Computed values

- Tl<sub>2</sub>HSBr (space group P2<sub>1</sub>/m, #11), +2% uniaxial strain parallel to [100]: DFT-PBEsol V/N 25 Å^3/atom